First-principles data

DFT-r2SCAN gives Al₃CuSc₂ (space group R3̄m, rhombohedral) a per cent change in a-axis length for a unit-cell volume change of 1 per cent of 0.34 and a percentage change in lattice constant c for a volume change of 1% of 0.33. r²SCAN+rVV10 gives SnBeSb₂ (space group I4̄2d, tetragonal) a per cent change in a-axis length for a unit-cell volume change of 1 per cent of 0.33 and a percentage change in lattice constant c for a volume change of 1% of 0.34.